Task: estimate the r²SCAN+rVV10 result for MoZn (I4/mmm).
Answer: theoretical energy band gap 0.00 eV